Relaxed structures from a DFT study of N2 adsorbed on Ru(0001) precovered with 1.3 cod per nm²

They can include metastable forms and reference structures, such as a clean host or a free molecule. Learned potentials proposed many of the starting structures, and made any amorphous part.

A slab (C16H24N2Ru100), relaxed in rev-vdW-DF2 with the first 50 atoms held:
142
Lattice="13.5531 0 0 -6.7765 11.7373 0 0 0 25" pbc="T T F"
Ru 0 1.565 6
Ru 2.711 1.565 6
Ru 5.421 1.565 6
Ru 8.132 1.565 6
Ru 10.842 1.565 6
Ru -1.355 3.912 6
Ru 1.355 3.912 6
Ru 4.066 3.912 6
Ru 6.777 3.912 6
Ru 9.487 3.912 6
Ru -2.711 6.26 6
Ru 0 6.26 6
Ru 2.711 6.26 6
Ru 5.421 6.26 6
Ru 8.132 6.26 6
Ru -4.066 8.607 6
Ru -1.355 8.607 6
Ru 1.355 8.607 6
Ru 4.066 8.607 6
Ru 6.776 8.607 6
Ru -5.421 10.955 6
Ru -2.711 10.955 6
Ru 0 10.955 6
Ru 2.711 10.955 6
Ru 5.421 10.955 6
Ru 1.355 0.782 8.138
Ru 4.066 0.782 8.138
Ru 6.777 0.782 8.138
Ru 9.487 0.782 8.138
Ru 12.198 0.782 8.138
Ru 0 3.13 8.138
Ru 2.711 3.13 8.138
Ru 5.421 3.13 8.138
Ru 8.132 3.13 8.138
Ru 10.843 3.13 8.138
Ru -1.355 5.477 8.138
Ru 1.355 5.477 8.138
Ru 4.066 5.477 8.138
Ru 6.777 5.477 8.138
Ru 9.487 5.477 8.138
Ru -2.711 7.825 8.138
Ru 0 7.825 8.138
Ru 2.711 7.825 8.138
Ru 5.421 7.825 8.138
Ru 8.132 7.825 8.138
Ru -4.066 10.172 8.138
Ru -1.355 10.172 8.138
Ru 1.355 10.172 8.138
Ru 4.066 10.172 8.138
Ru 6.777 10.172 8.138
Ru -0.002 1.568 10.274
Ru 2.72 1.554 10.268
Ru 5.407 1.554 10.259
Ru 8.139 1.569 10.26
Ru 10.844 1.559 10.266
Ru -1.36 3.92 10.256
Ru 1.351 3.917 10.282
Ru 4.072 3.903 10.279
Ru 6.778 3.909 10.268
Ru 9.485 3.92 10.272
Ru 2.707 6.247 10.261
Ru -2.711 6.262 10.282
Ru 0.008 6.257 10.27
Ru 5.419 6.262 10.265
Ru 8.136 6.26 10.265
Ru -4.061 8.609 10.268
Ru -1.354 8.6 10.273
Ru 1.353 8.615 10.262
Ru 4.067 8.623 10.259
Ru 6.764 8.601 10.269
Ru -5.416 10.948 10.274
Ru 2.725 10.933 10.265
Ru 5.399 10.946 10.265
Ru -2.704 10.971 10.283
Ru -0.013 10.96 10.279
Ru 1.374 0.748 12.33
Ru 6.796 0.812 12.35
Ru 9.459 0.847 12.314
Ru 12.163 0.798 12.334
Ru 8.165 3.139 12.323
Ru 10.81 3.149 12.314
Ru 5.444 3.186 12.323
Ru -1.361 5.504 12.327
Ru 1.381 5.497 12.326
Ru 4.086 5.463 12.318
Ru 6.764 5.477 12.328
Ru 9.477 5.482 12.335
Ru -2.711 7.807 12.336
Ru -0.025 7.808 12.323
Ru 5.466 7.768 12.324
Ru 8.152 7.818 12.325
Ru -4.103 10.115 12.326
Ru 2.756 3.164 12.364
Ru 2.702 7.79 12.353
Ru -1.357 10.141 12.37
Ru 6.781 10.108 12.355
Ru 1.358 10.177 12.351
Ru -0.044 3.156 12.455
Ru 4.067 0.771 12.824
Ru 4.066 10.179 12.823
H 6.849 0.602 14.184
H 12.415 0.695 14.177
H 1.324 0.989 14.172
H 2.486 2.978 14.238
H 2.491 7.865 14.191
H 1.417 9.864 14.239
H 6.75 10.433 14.222
C 2.471 0.814 14.334
C 5.694 0.796 14.324
C 3.254 8.757 14.319
H -1.115 10.376 14.258
C 4.902 11.54 14.336
C 3.187 2.073 14.4
N -0.103 3.205 14.396
C 2.551 10.023 14.408
C 5.615 10.28 14.397
C -1.812 11.284 14.421
H 6.164 2.784 14.916
H 4.727 7.347 14.925
H 10.222 1.205 14.983
H -4.764 10.582 14.991
C 5.572 1.94 15.317
C 4.3 8.289 15.318
C 10.652 0.259 15.36
C -4.18 11.441 15.366
N -0.112 3.182 15.524
C 4.128 2.403 15.554
C 5.432 9.299 15.55
C -2.735 10.98 15.597
C 2.749 10.979 15.582
H 4.121 3.492 15.712
H 6.375 8.751 15.701
H -2.728 9.895 15.781
H 1.807 11.519 15.769
H 2.121 0.017 16.317
H 11.158 0.507 16.314
H 6.054 1.657 16.275
H 3.807 8.023 16.274
H 3.716 1.95 16.473
H 5.255 9.88 16.473
H 2.941 10.374 16.486
H -2.312 11.456 16.499

A slab (C16H24N2Ru100), relaxed in rev-vdW-DF2 with the first 50 atoms held:
142
Lattice="13.5531 0 0 -6.7765 11.7373 0 0 0 25" pbc="T T F"
Ru 0 1.565 6
Ru 2.711 1.565 6
Ru 5.421 1.565 6
Ru 8.132 1.565 6
Ru 10.842 1.565 6
Ru -1.355 3.912 6
Ru 1.355 3.912 6
Ru 4.066 3.912 6
Ru 6.777 3.912 6
Ru 9.487 3.912 6
Ru -2.711 6.26 6
Ru 0 6.26 6
Ru 2.711 6.26 6
Ru 5.421 6.26 6
Ru 8.132 6.26 6
Ru -4.066 8.607 6
Ru -1.355 8.607 6
Ru 1.355 8.607 6
Ru 4.066 8.607 6
Ru 6.776 8.607 6
Ru -5.421 10.955 6
Ru -2.711 10.955 6
Ru 0 10.955 6
Ru 2.711 10.955 6
Ru 5.421 10.955 6
Ru 1.355 0.782 8.138
Ru 4.066 0.782 8.138
Ru 6.777 0.782 8.138
Ru 9.487 0.782 8.138
Ru 12.198 0.782 8.138
Ru 0 3.13 8.138
Ru 2.711 3.13 8.138
Ru 5.421 3.13 8.138
Ru 8.132 3.13 8.138
Ru 10.843 3.13 8.138
Ru -1.355 5.477 8.138
Ru 1.355 5.477 8.138
Ru 4.066 5.477 8.138
Ru 6.777 5.477 8.138
Ru 9.487 5.477 8.138
Ru -2.711 7.825 8.138
Ru 0 7.825 8.138
Ru 2.711 7.825 8.138
Ru 5.421 7.825 8.138
Ru 8.132 7.825 8.138
Ru -4.066 10.172 8.138
Ru -1.355 10.172 8.138
Ru 1.355 10.172 8.138
Ru 4.066 10.172 8.138
Ru 6.777 10.172 8.138
Ru 8.141 6.264 10.245
Ru 0.007 1.575 10.282
Ru 2.714 1.591 10.263
Ru 5.421 1.574 10.273
Ru 8.139 1.567 10.268
Ru 10.842 1.564 10.265
Ru -1.354 3.923 10.275
Ru 1.379 3.905 10.262
Ru 4.04 3.907 10.272
Ru 6.774 3.922 10.284
Ru 9.486 3.898 10.261
Ru -2.715 6.273 10.257
Ru -0.015 6.271 10.253
Ru 2.718 6.257 10.267
Ru 5.436 6.264 10.28
Ru -4.071 8.602 10.281
Ru -1.361 8.606 10.287
Ru 1.358 8.607 10.277
Ru 4.066 8.607 10.276
Ru 6.791 8.604 10.288
Ru -5.422 10.964 10.279
Ru -2.708 10.956 10.265
Ru 0.004 10.957 10.273
Ru 2.708 10.957 10.268
Ru 5.416 10.957 10.265
Ru 4.129 0.802 12.35
Ru 6.782 0.792 12.317
Ru 12.208 0.784 12.32
Ru -0.063 3.132 12.324
Ru 5.493 3.13 12.325
Ru 8.1 3.125 12.319
Ru 10.886 3.143 12.318
Ru 9.511 5.447 12.328
Ru -1.367 5.469 12.306
Ru 6.799 5.474 12.348
Ru 0.051 7.819 12.316
Ru 2.718 7.85 12.329
Ru 5.381 7.852 12.32
Ru 1.351 10.149 12.329
Ru 4.079 10.149 12.326
Ru -4.086 10.175 12.314
Ru -1.319 10.184 12.337
Ru 6.741 10.2 12.327
Ru 1.304 0.806 12.369
Ru 1.332 5.5 12.355
Ru 4.094 5.488 12.372
Ru 9.494 0.789 12.466
Ru 8.119 7.849 12.465
Ru -2.672 7.861 12.475
Ru 2.72 3.13 12.825
H 3.931 0.631 14.178
H 1.604 0.675 14.233
H 9.587 5.047 14.213
H 1.511 5.642 14.193
H 3.783 5.592 14.247
H -4.178 10.499 14.245
C 3.505 1.721 14.325
C 1.907 4.538 14.323
C 8.053 6.677 14.326
N 9.5 0.803 14.417
C 2.057 1.732 14.399
C 3.356 4.523 14.404
H 7.132 6.021 14.36
C -2.605 8.94 14.387
H -1.694 9.596 14.429
C -2.276 7.554 14.599
C 7.722 8.053 14.599
H -1.194 7.388 14.715
H 6.64 8.214 14.719
H -0.043 3.951 14.936
C 9.224 5.899 14.897
H 5.447 2.288 14.973
C -3.791 9.693 14.956
C 4.412 2.388 15.347
C 0.988 3.862 15.328
N 9.501 0.823 15.541
C -3.071 6.575 15.45
C -5.038 8.989 15.497
C 1.312 2.381 15.563
C 4.098 3.874 15.57
H 0.374 1.83 15.734
H 5.039 4.42 15.738
H 8.81 5.257 15.702
H -2.385 5.745 15.691
H 7.825 9.802 15.785
H -3.397 10.346 15.764
H 4.375 1.83 16.304
H 1.004 4.423 16.284
H -3.31 7.05 16.419
H -4.787 8.471 16.439
H 1.921 2.255 16.476
H 3.491 4.013 16.482

A slab (C16H24N2Ru100), relaxed in rev-vdW-DF2 with the first 50 atoms held:
142
Lattice="13.5531 0 0 -6.7765 11.7373 0 0 0 25" pbc="T T F"
Ru 0 1.565 6
Ru 2.711 1.565 6
Ru 5.421 1.565 6
Ru 8.132 1.565 6
Ru 10.842 1.565 6
Ru -1.355 3.912 6
Ru 1.355 3.912 6
Ru 4.066 3.912 6
Ru 6.777 3.912 6
Ru 9.487 3.912 6
Ru -2.711 6.26 6
Ru 0 6.26 6
Ru 2.711 6.26 6
Ru 5.421 6.26 6
Ru 8.132 6.26 6
Ru -4.066 8.607 6
Ru -1.355 8.607 6
Ru 1.355 8.607 6
Ru 4.066 8.607 6
Ru 6.776 8.607 6
Ru -5.421 10.955 6
Ru -2.711 10.955 6
Ru 0 10.955 6
Ru 2.711 10.955 6
Ru 5.421 10.955 6
Ru 1.355 0.782 8.138
Ru 4.066 0.782 8.138
Ru 6.777 0.782 8.138
Ru 9.487 0.782 8.138
Ru 12.198 0.782 8.138
Ru 0 3.13 8.138
Ru 2.711 3.13 8.138
Ru 5.421 3.13 8.138
Ru 8.132 3.13 8.138
Ru 10.843 3.13 8.138
Ru -1.355 5.477 8.138
Ru 1.355 5.477 8.138
Ru 4.066 5.477 8.138
Ru 6.777 5.477 8.138
Ru 9.487 5.477 8.138
Ru -2.711 7.825 8.138
Ru 0 7.825 8.138
Ru 2.711 7.825 8.138
Ru 5.421 7.825 8.138
Ru 8.132 7.825 8.138
Ru -4.066 10.172 8.138
Ru -1.355 10.172 8.138
Ru 1.355 10.172 8.138
Ru 4.066 10.172 8.138
Ru 6.777 10.172 8.138
Ru 5.406 1.543 10.275
Ru 0.001 1.561 10.28
Ru 2.73 1.556 10.272
Ru 8.135 1.576 10.274
Ru 10.848 1.552 10.274
Ru -1.346 3.92 10.264
Ru 1.353 3.913 10.261
Ru 4.064 3.911 10.262
Ru 6.791 3.911 10.281
Ru 9.485 3.914 10.264
Ru 5.425 6.249 10.263
Ru -2.71 6.255 10.28
Ru 0.003 6.263 10.267
Ru 2.716 6.266 10.261
Ru 8.136 6.264 10.264
Ru -4.065 8.609 10.267
Ru -1.348 8.594 10.263
Ru 1.363 8.601 10.259
Ru 4.068 8.627 10.268
Ru 6.777 8.608 10.265
Ru 2.727 10.946 10.263
Ru 5.403 10.934 10.267
Ru -5.402 10.96 10.282
Ru -2.707 10.966 10.269
Ru 0.002 10.959 10.275
Ru 12.233 0.84 12.323
Ru -0.05 3.121 12.316
Ru 2.751 3.146 12.338
Ru 8.158 3.145 12.333
Ru 10.864 3.15 12.321
Ru 5.458 3.188 12.323
Ru -1.371 5.479 12.327
Ru 4.098 5.47 12.308
Ru 6.766 5.468 12.327
Ru 9.487 5.476 12.337
Ru -2.715 7.799 12.327
Ru -0.018 7.829 12.315
Ru 2.684 7.805 12.314
Ru 8.174 7.819 12.321
Ru -4.098 10.12 12.325
Ru 1.364 0.758 12.372
Ru 6.769 0.834 12.354
Ru 9.512 0.822 12.352
Ru 5.441 7.787 12.356
Ru -1.337 10.137 12.353
Ru 1.37 10.119 12.353
Ru 6.796 10.173 12.359
Ru 1.37 5.485 12.463
Ru 4.085 0.789 12.828
Ru 4.078 10.169 12.821
H 6.706 0.537 14.244
H 9.26 0.721 14.183
H 1.37 1.078 14.234
H 2.469 3.06 14.172
H 5.649 7.879 14.197
H -1.137 10.238 14.206
H 1.384 10.437 14.216
C 3.223 2.175 14.331
C 4.886 8.768 14.325
H 6.724 9.879 14.254
C -1.893 11.125 14.337
C 3.231 11.555 14.324
C 5.572 0.663 14.422
C 2.515 0.913 14.395
N 1.331 5.507 14.408
C 5.589 10.033 14.415
C 2.524 10.291 14.388
H 3.407 7.361 14.915
H -3.379 9.723 14.928
H 11.469 1.217 14.968
H 4.671 3.586 14.984
C 11.034 0.275 15.347
C 3.833 8.298 15.315
C -2.947 10.66 15.327
C 4.242 2.639 15.357
N 1.335 5.519 15.535
C 2.706 9.314 15.548
C 5.374 1.627 15.589
C 5.378 10.992 15.583
C -4.069 11.68 15.558
H 1.762 8.77 15.707
H -5.011 11.138 15.732
H 6.315 2.174 15.758
H 6.316 11.534 15.778
H 10.527 0.531 16.299
H 3.729 2.884 16.308
H 4.318 8.022 16.273
H -2.463 10.386 16.286
H 2.897 0.534 16.471
H 5.187 1.033 16.5
H 2.891 9.898 16.467
H 5.177 10.392 16.487

A slab (C16H24N2Ru100), relaxed in rev-vdW-DF2 with the first 50 atoms held:
142
Lattice="13.5531 0 0 -6.7765 11.7373 0 0 0 25" pbc="T T F"
Ru 0 1.565 6
Ru 2.711 1.565 6
Ru 5.421 1.565 6
Ru 8.132 1.565 6
Ru 10.842 1.565 6
Ru -1.355 3.912 6
Ru 1.355 3.912 6
Ru 4.066 3.912 6
Ru 6.777 3.912 6
Ru 9.487 3.912 6
Ru -2.711 6.26 6
Ru 0 6.26 6
Ru 2.711 6.26 6
Ru 5.421 6.26 6
Ru 8.132 6.26 6
Ru -4.066 8.607 6
Ru -1.355 8.607 6
Ru 1.355 8.607 6
Ru 4.066 8.607 6
Ru 6.776 8.607 6
Ru -5.421 10.955 6
Ru -2.711 10.955 6
Ru 0 10.955 6
Ru 2.711 10.955 6
Ru 5.421 10.955 6
Ru 1.355 0.782 8.138
Ru 4.066 0.782 8.138
Ru 6.777 0.782 8.138
Ru 9.487 0.782 8.138
Ru 12.198 0.782 8.138
Ru 0 3.13 8.138
Ru 2.711 3.13 8.138
Ru 5.421 3.13 8.138
Ru 8.132 3.13 8.138
Ru 10.843 3.13 8.138
Ru -1.355 5.477 8.138
Ru 1.355 5.477 8.138
Ru 4.066 5.477 8.138
Ru 6.777 5.477 8.138
Ru 9.487 5.477 8.138
Ru -2.711 7.825 8.138
Ru 0 7.825 8.138
Ru 2.711 7.825 8.138
Ru 5.421 7.825 8.138
Ru 8.132 7.825 8.138
Ru -4.066 10.172 8.138
Ru -1.355 10.172 8.138
Ru 1.355 10.172 8.138
Ru 4.066 10.172 8.138
Ru 6.777 10.172 8.138
Ru 1.352 3.904 10.245
Ru 0.01 1.563 10.258
Ru 2.707 1.571 10.279
Ru 5.424 1.568 10.268
Ru 8.143 1.557 10.267
Ru 10.847 1.555 10.277
Ru -1.361 3.914 10.265
Ru 4.06 3.9 10.287
Ru 6.776 3.913 10.275
Ru 9.491 3.917 10.275
Ru 2.707 6.238 10.27
Ru -2.715 6.261 10.267
Ru 0.013 6.261 10.278
Ru 5.429 6.266 10.261
Ru 8.139 6.258 10.268
Ru -4.064 8.609 10.28
Ru -1.342 8.604 10.285
Ru 1.364 8.631 10.264
Ru 4.067 8.604 10.273
Ru 6.777 8.605 10.269
Ru -2.707 10.945 10.281
Ru 0.02 10.94 10.262
Ru 2.69 10.935 10.271
Ru -5.419 10.954 10.281
Ru 5.435 10.962 10.271
Ru 4.082 0.797 12.312
Ru 9.529 0.838 12.327
Ru 12.198 0.788 12.314
Ru -0.031 3.121 12.327
Ru 5.467 3.141 12.323
Ru 8.151 3.149 12.325
Ru 10.826 3.117 12.325
Ru 9.509 5.448 12.331
Ru -1.372 5.504 12.322
Ru 1.345 5.451 12.345
Ru 4.115 5.5 12.314
Ru 6.766 5.455 12.326
Ru -2.677 7.804 12.325
Ru -0.032 7.771 12.325
Ru 5.428 7.811 12.318
Ru -4.05 10.164 12.33
Ru 6.736 10.153 12.314
Ru 6.817 0.821 12.351
Ru 2.737 7.788 12.353
Ru -1.348 10.116 12.372
Ru 4.095 10.185 12.371
Ru 1.375 0.73 12.486
Ru 2.744 3.129 12.456
Ru 8.139 7.817 12.469
Ru 1.372 10.161 12.82
H 6.598 0.75 14.179
H -0.453 3.284 14.194
H 2.929 7.874 14.197
H 4.035 9.855 14.248
H -1.315 10.458 14.228
H 4.382 0.771 14.272
C 1.73 3.807 14.286
H 1.619 4.939 14.319
C 2.176 8.772 14.326
C 0.549 11.566 14.318
C 2.257 0.176 14.42
N 8.155 7.831 14.419
C 2.898 10.029 14.403
C -0.173 10.311 14.393
H -4.393 10.803 14.472
C 0.891 0.58 14.616
C 3.09 3.421 14.582
H 3.761 4.285 14.701
H -6.571 11.465 14.738
C 0.473 3.187 14.873
H 0.677 7.389 14.928
C 3.495 0.843 14.985
H 8.789 1.227 14.964
C 8.36 0.28 15.339
C 1.126 8.318 15.327
C 0.433 1.767 15.448
C 3.501 2.284 15.502
N 8.171 7.864 15.544
C 0.013 9.348 15.563
C 2.713 11.003 15.562
H -0.63 1.591 15.687
H 0.125 3.878 15.669
H -0.936 8.817 15.74
H 3.657 11.548 15.718
H 3.863 0.192 15.806
H 4.547 2.483 15.795
H 7.858 0.528 16.296
H 1.614 8.04 16.283
H 0.957 1.752 16.42
H 2.92 2.339 16.44
H 0.217 9.941 16.472
H 2.536 10.416 16.481

A slab (C16H24Ru100), relaxed in rev-vdW-DF2 with the first 50 atoms held:
140
Lattice="13.5531 0 0 -6.7765 11.7373 0 0 0 25" pbc="T T F"
Ru 0 1.565 6
Ru 2.711 1.565 6
Ru 5.421 1.565 6
Ru 8.132 1.565 6
Ru 10.842 1.565 6
Ru -1.355 3.912 6
Ru 1.355 3.912 6
Ru 4.066 3.912 6
Ru 6.777 3.912 6
Ru 9.487 3.912 6
Ru -2.711 6.26 6
Ru 0 6.26 6
Ru 2.711 6.26 6
Ru 5.421 6.26 6
Ru 8.132 6.26 6
Ru -4.066 8.607 6
Ru -1.355 8.607 6
Ru 1.355 8.607 6
Ru 4.066 8.607 6
Ru 6.776 8.607 6
Ru -5.421 10.955 6
Ru -2.711 10.955 6
Ru 0 10.955 6
Ru 2.711 10.955 6
Ru 5.421 10.955 6
Ru 1.355 0.782 8.138
Ru 4.066 0.782 8.138
Ru 6.777 0.782 8.138
Ru 9.487 0.782 8.138
Ru 12.198 0.782 8.138
Ru 0 3.13 8.138
Ru 2.711 3.13 8.138
Ru 5.421 3.13 8.138
Ru 8.132 3.13 8.138
Ru 10.843 3.13 8.138
Ru -1.355 5.477 8.138
Ru 1.355 5.477 8.138
Ru 4.066 5.477 8.138
Ru 6.777 5.477 8.138
Ru 9.487 5.477 8.138
Ru -2.711 7.825 8.138
Ru 0 7.825 8.138
Ru 2.711 7.825 8.138
Ru 5.421 7.825 8.138
Ru 8.132 7.825 8.138
Ru -4.066 10.172 8.138
Ru -1.355 10.172 8.138
Ru 1.355 10.172 8.138
Ru 4.066 10.172 8.138
Ru 6.777 10.172 8.138
Ru 8.141 6.262 10.244
Ru 0.005 1.577 10.277
Ru 2.713 1.59 10.264
Ru 5.42 1.576 10.27
Ru 8.138 1.566 10.273
Ru 10.841 1.563 10.27
Ru -1.352 3.922 10.271
Ru 1.378 3.906 10.264
Ru 4.042 3.906 10.273
Ru 6.771 3.92 10.28
Ru 9.487 3.903 10.266
Ru -2.716 6.27 10.256
Ru -0.017 6.271 10.253
Ru 2.717 6.258 10.268
Ru 5.435 6.265 10.28
Ru -4.071 8.601 10.28
Ru -1.361 8.608 10.289
Ru 1.359 8.607 10.271
Ru 4.063 8.607 10.27
Ru 6.788 8.607 10.29
Ru -5.426 10.965 10.28
Ru -2.705 10.957 10.267
Ru 0 10.954 10.28
Ru 2.708 10.96 10.274
Ru 5.421 10.954 10.272
Ru 6.808 0.788 12.329
Ru 9.492 0.79 12.34
Ru 12.179 0.783 12.33
Ru -0.068 3.132 12.325
Ru 5.497 3.129 12.328
Ru 8.117 3.101 12.325
Ru 10.87 3.121 12.325
Ru 9.51 5.45 12.326
Ru -1.366 5.47 12.306
Ru 6.794 5.476 12.349
Ru 0.05 7.819 12.316
Ru 2.716 7.854 12.329
Ru 5.378 7.854 12.321
Ru -4.087 10.175 12.313
Ru -1.321 10.183 12.337
Ru 1.363 10.172 12.338
Ru 4.068 10.172 12.335
Ru 6.742 10.199 12.329
Ru 1.305 0.807 12.371
Ru 4.126 0.801 12.353
Ru 1.329 5.502 12.355
Ru 4.094 5.488 12.371
Ru 8.117 7.849 12.461
Ru -2.674 7.861 12.481
Ru 2.719 3.136 12.822
H 3.93 0.631 14.176
H 1.602 0.674 14.229
H 9.57 5.006 14.194
H 1.512 5.645 14.194
H 3.783 5.593 14.248
C 3.503 1.724 14.321
C 1.907 4.541 14.323
H 7.113 5.989 14.336
C 8.04 6.644 14.301
H -4.185 10.453 14.266
C 2.054 1.734 14.392
C 3.356 4.525 14.404
C -2.615 8.899 14.41
H -1.707 9.554 14.457
C -2.291 7.511 14.606
C 7.708 8.019 14.592
H -1.21 7.339 14.722
H 6.625 8.18 14.711
H -0.043 3.958 14.94
C 9.204 5.859 14.877
H 5.444 2.285 14.976
C -3.804 9.648 14.978
C 4.408 2.388 15.347
C 0.988 3.864 15.328
C -3.092 6.526 15.444
C -5.056 8.941 15.505
C 1.308 2.38 15.558
C 4.096 3.874 15.57
H 0.368 1.832 15.722
H 5.038 4.418 15.738
H 8.782 5.213 15.675
H -2.411 5.69 15.682
H 7.809 9.752 15.799
H -3.415 10.294 15.794
H 4.366 1.829 16.303
H 1.01 4.422 16.286
H -3.333 6.992 16.416
H -4.811 8.412 16.442
H 1.914 2.249 16.472
H 3.489 4.014 16.482
